Calculated properties

* alpha-quartz silicon dioxide, complex of Cu at an interstitial site and Si-site Hf (Cu_i–Hf_Si), most stable geometry for each charge state: DD-r2SCAN (remark: not checked against measurements) minimum principal component of the elastic dipole tensor, charge state +1, Fermi level at the valence band maximum (positive for expansion) 1.8 eV, elastic dipole tensor, middle principal component, q = +1, E_F at VBM, positive if the defect expands the lattice 4.6 eV, highest elastic dipole principal value for the defect with charge +1, Fermi level at the top of the valence band (expansion positive) 12.7 eV
* cubic indium sesquioxide, complex of H at an interstitial site and O-site C (H_i–C_O), net spin moment: 1 μB for charge 0, 0 μB for charge -1: HSE06 (remark: one charge is never the lowest (negative U); the host also self-traps holes; such energies were too low in their lab check) classical (Franck-Condon) emission energy for radiative hole capture at charge -1 1.38 eV
* RhH(CO)4 adsorbed on Rh(111) already carrying 10.2 O adatoms per square nanometre, 1.57 nm² of surface per periodic cell: RPBE//rev-vdW-DF2 (remark: the same calculation in rev-vdW-DF2 missed its lab check on clean surfaces; it may split as it lands) adsorption energy ΔE_ads (exothermic negative) 0.51 eV
* bare 4H-SiC(11-20), surface Si atom (bonded to 3 C, and to O of the adsorbate; level with the adsorbate-free surface's top heavy atom; one of 2 alike) beside reacted acetic acid (split into C2H3O2 (on C and Si) and H (on C)), coverage 0.93 per nm²: r2SCAN on r2SCAN+rVV10 geometries (remark: other products may be lower) net Bader charge of the silicon atom in the ground state 2.90 e, QTAIM charge of Si in the presence of the core hole, including the hole's charge 2.22 e, spread of the Si 2p3/2 initial-state shifts across like atoms (highest minus lowest) 0.28 eV
* hydroxylated m-HfO2(-111) (2.3 terminal OH and 2.3 μ-OH per nm²), band of the bend of OH bonded to two Hf (the lower in wavenumber of 2 such; 2 modes per cell) at the reacting site before the step O-H* + Si2Cl6 → O-Si(SiCl3)Cl2* + HCl (SiCl3 = trichlorosilyl), cell covering 1.3 square nanometres: r2SCAN+rVV10 (remark: such values missed their lab check in r2SCAN+rVV10) intensity-weighted centroid of the harmonic frequencies 936 cm-1, ω_harm (D in place of H) 679 cm-1
* monoclinic zirconium oxide, complex of Zr-site Sr and Zr-site Ga (Sr_Zr–Ga_Zr), charge state -3: r²SCAN mean Bader charge on 2 O atoms at 3.2 Å from the defect centre -1.35 e, mean Bader charge on 2 O atoms at 3.3 Å from the defect centre -1.29 e, net atomic charge from Bader analysis for one O atom 3.4 Å from the center of the defect -1.30 e, net atomic charge from Bader analysis for one O atom 3.5 Å from the center of the defect -1.35 e, net atomic charge from Bader analysis for one O atom 3.9 Å from the center of the defect -1.35 e, net atomic charge from Bader analysis for one O atom 4.0 Å from the center of the defect -1.36 e
* diamond (carbon), substitutional Co impurity (Co_C), charge 0, spin 1/2, about C2v symmetry, nucleus: C with 4 C at 1.51 to 1.55 Å, 2.62 Å from the atom with the most spin, mean of 4 alike: DD-PBE0 on HSE06 geometries carbon-13 contact hyperfine coupling 10.3 MHz, dipolar ¹³C hyperfine coupling constant T (A∥ = a_iso + 2T) 1.60 MHz, net unpaired spin inside the atomic Voronoi polyhedron 0.012 electrons
* AlN(10-10) with 1 ML NH2 atop surface Al and 1 ML H atop surface N (one per site), band of the wag of NH2 bonded to Al (the lower in wavenumber of 2 such; one mode per cell) at the reacting site after the step N-H* + HfCl4 → N-HfCl3* + HCl, cell covering 0.9 square nanometres: HSE06-D3(BJ) (remark: the product may have lower forms; less sure, as it couples to atoms that were held) harmonic frequency 622 cm-1
* grain boundary diffusion of Mg in bcc Mo along the Σ3(112)[1-10] symmetric tilt boundary: PBEsol (remark: the same calculation in r2SCAN missed its lab check) energy of substitutional Mg relative to the lowest-energy Mg configuration there 0.00 eV, energy of the Mg_Mo–v_Mo pair above the most favourable Mg configuration there 2.44 eV
* protonolysis reaction AlH2(CH3)(g) + H2(g) → AlH3(g) + CH4(g): PBE0-D3(BJ)//ωB97X-D3(BJ) enthalpy change from reactants to products at 298 K -13.3 kJ mol⁻¹
* 4L GaSe (AbbA/CaaC/AccA/CaaC), stacking sequence read from the bottom up, capital letters denote anions: optB86b-vdW (remark: not checked against measurements) V_2 − V_1 (mean electrostatic potential at each layer's atoms, layers numbered from the bottom) 35.9 mV, V_3 − V_2 (mean electrostatic potential at each layer's atoms, layers numbered from the bottom) -1.2 mV, V_4 − V_3 (mean electrostatic potential at each layer's atoms, layers numbered from the bottom) -11.2 mV
* surface reaction Ta(CH3)3Cl2* → Ta(CH2)(CH3)2Cl2* + H* over Si-terminated TaSi2(10-12) with a preadsorbed H density of 13.8 per nm², 1.53 nm² of surface per periodic cell: rev-vdW-DF2 (remark: this method missed its lab check on clean surfaces' barriers; the surface itself rearranges) transition-state energy relative to the adsorbed reactant 1.86 eV, TS energy vs. gas-phase reactant 1.28 eV